Calculated properties

1. Li6OTe2 (P-3m1, No. 164): r2SCAN+D3(BJ)-ATM total (electronic + ionic) dielectric constant 15.8
2. Na3LiSr2Se4 (Cm, No. 8): r²SCAN total (electronic + ionic) dielectric constant 9.4
3. rocksalt SrS (Fm-3m, No. 225): PBEsol total (electronic + ionic) dielectric constant 11.5 [observed: static permittivity 9.4]
4. MgInAlO4 (Imma): PBEsol total (electronic + ionic) dielectric constant 9.8
5. CsAlSeS (Ama2, No. 40): PBEsol total (electronic + ionic) dielectric constant 7.5
6. CuZn2AlS4 (I-42m, No. 121): PBEsol total (electronic + ionic) dielectric constant 9.0
7. K2NiF4-type Ca2SiO4, under uniaxial strain of +1.6% in the [110] direction: PBEsol total (electronic + ionic) dielectric constant 17.2
8. Ge2SeS2 (Cc, No. 9): PBEsol (remark: doubtful: a reported test of magnetic order or of stability may not show what is said of it) total (electronic + ionic) dielectric constant 9.7
9. NaSr2InBr6 (R3, No. 146): r²SCAN total (electronic + ionic) dielectric constant 8.6
10. ZrTi2Ni3Si3 (P3m1, No. 156), +1.5% (0001) biaxial strain: r²SCAN (remark: doubtful) total (electronic + ionic) dielectric constant 25.8
11. Li2BaSiS4 (I-42m, No. 121), lattice parameters set to Li2RaSiS4 values: PBEsol total (electronic + ionic) dielectric constant 9.5
12. Hf2ZrTiO8 (Cmm2, No. 35): r²SCAN (remark: doubtful: two programs disagree under PBEsol) total (electronic + ionic) dielectric constant 60.9
13. BaPBiO6 (P312), on the lattice of BaVBiO6: r²SCAN (remark: doubtful) total (electronic + ionic) dielectric constant 14.7
14. CdMgZnSSe2 (Cc, No. 9), under uniaxial strain of -1.5% in the [010] direction: PBEsol total (electronic + ionic) dielectric constant 9.0
15. NaLaSe2 (P-3m1, No. 164): PBEsol total (electronic + ionic) dielectric constant 16.1
16. LuSc3S4F4 (I4mm, No. 107): r²SCAN (remark: doubtful) total (electronic + ionic) dielectric constant 21.4
17. BeMg2ZnS4 (P-42m): r²SCAN total (electronic + ionic) dielectric constant 7.4
18. YTlSSe (P-6m2, No. 187), under uniaxial strain of -2.4% in the [0001] direction: r²SCAN total (electronic + ionic) dielectric constant 20.0
19. Na2PbI4 (Cmmm, No. 65), +2.4% (001) biaxial strain: PBEsol total (electronic + ionic) dielectric constant 10.1
20. LiAg3I4 (I-42m, No. 121), +3% (001) biaxial strain: PBEsol total (electronic + ionic) dielectric constant 6.5
21. FrAgCu2Se2 (C2/m, No. 12), under biaxial strain of +2% in the (010) plane, other dimensions fixed: r²SCAN total (electronic + ionic) dielectric constant 6.7
22. double perovskite LiLa2NbO6, +0.5% (001) biaxial strain: r²SCAN total (electronic + ionic) dielectric constant 34.8
23. SrCaAl4O8 (Pm, No. 6): r²SCAN total (electronic + ionic) dielectric constant 10.1
24. KNaTiF6 (P312, No. 149), +3% (10-10) biaxial strain: PBEsol total (electronic + ionic) dielectric constant 6.2
25. CaZrGeO5 (P-1, No. 2): PBEsol total (electronic + ionic) dielectric constant 17.1
26. BeAg2TiSe4 (I-4): r²SCAN total (electronic + ionic) dielectric constant 12.0
27. NaCuSe (Cmcm, No. 63), at 6 GPa: r2SCAN+D3(BJ)-ATM total (electronic + ionic) dielectric constant 10.0
28. Zn2SSe (P-4m2, No. 115), +0.8% (001) biaxial strain: r²SCAN total (electronic + ionic) dielectric constant 9.1
29. LuCuOTe (P4/nmm, No. 129): r2SCAN+D3(BJ)-ATM total (electronic + ionic) dielectric constant 18.6
30. MgTeO4 (I-4, No. 82): PBEsol total (electronic + ionic) dielectric constant 3.9
31. Mg2BeZnSe4 (I-42m): PBEsol total (electronic + ionic) dielectric constant 8.5
32. BaSnF6 (Fm-3m, No. 225), under biaxial strain of +1.6% in the (001) plane, other dimensions fixed: r²SCAN total (electronic + ionic) dielectric constant 4.7